Simulation summary

Mg4Rh3Pd [#139] by r²SCAN -> mean Bader charge (Mg) 1.58 e, mean Bader charge (Rh) -1.63 e, mean Bader charge (Pd) -1.45 e
La7Os4C9 [C2/m] by r²SCAN -> mean Bader charge (La) 1.58 e, mean Bader charge (Os) -0.18 e, mean Bader charge (C) -1.15 e
Mg2Mn3AlS8 [#12] by r²SCAN -> mean Bader charge (Mg) 1.67 e, mean Bader charge (Mn) 1.37 e, mean Bader charge (Al) 2.37 e, mean Bader charge (S) -1.23 e
Cs2Ru(NO)(C2O4)Cl3 [#2] by r²SCAN -> mean Bader charge (Cs) 0.91 e, mean Bader charge (Ru) 1.54 e, mean Bader charge (C) 1.72 e, mean Bader charge (O) -1.04 e, mean Bader charge (N) 0.17 e, mean Bader charge (Cl) -0.59 e